Computed values

RPBE//rev-vdW-DF2 run on the reaction SiH3Cl* → SiH2Cl* + H* on Mo(110) (remark: it probably has a faster way to split; no saddle, as the path falls straight to the products) finished: energy of the proposed path's top above the adsorbed reactant = 0.20 eV, energy of the proposed path's top relative to the gas-phase reactant = -1.62 eV